1. isolated slab with 6 metal-atom layers built from bulk ferroelectric Pca21 HfO$_2$ in the (001) orientation, polar axis ∥ c, adsorbate-free, P+ and P− faces refer to the as-cut slab: r²SCAN+rVV10 (remark: not checked against measurements; the film left that phase as it relaxed, and what it became depends on the search) mean bond length of O bound to 2 cations (at the polarization's negative face) 2.03 Å, mean Bader charge of O bound to 2 cations (at the polarization's negative face) -1.28 e, mean bond length of O bound to 3 cations (at the polarization's negative face) 2.04 Å, mean Bader charge of O bound to 3 cations (at the polarization's negative face) -1.27 e, mean bond length of O bound to 4 cations (at the polarization's negative face) 2.23 Å, mean Bader charge of O bound to 4 cations (at the polarization's negative face) -1.36 e
2. isolated slab with 6 metal-atom layers built from bulk ferroelectric Pca21 Hf$_{0.5}$Zr$_{0.5}$O$_2$ in the (001) orientation, c-axis polarization, Hf and Zr occupying alternate planes, 1×2 lateral cell, adsorbed OH⁻ on the positive face and H⁺ on the negative face, each at a coverage of 3 per 53 Å²: r²SCAN+rVV10 (remark: not checked against measurements) mean bond length of O bound to 2 cations (at the polarization's negative face) 2.00 Å, mean Bader charge of O bound to 2 cations (at the polarization's negative face) -1.27 e, mean bond length of O bound to 3 cations (at the polarization's negative face) 2.15 Å, mean Bader charge of O bound to 3 cations (at the polarization's negative face) -1.33 e, mean bond length of O bound to 4 cations (at the polarization's negative face) 2.18 Å, mean Bader charge of O bound to 4 cations (at the polarization's negative face) -1.34 e
3. isolated slab with 8 metal-atom layers built from bulk ferroelectric Pca21 ZrO$_2$ in the (100) orientation, polar direction c, at the film's own equilibrium in-plane lattice, areas of the bulk-truncated cell, no surface passivation: r²SCAN+rVV10 (remark: not checked against measurements; the film left that phase as it relaxed, and what it became depends on the search) mean bond length of O bound to 2 cations (at the surface) 1.99 Å, mean Bader charge of O bound to 2 cations (at the surface) -1.25 e, mean bond length of O bound to 4 cations (at the surface) 2.23 Å, mean Bader charge of O bound to 4 cations (at the surface) -1.37 e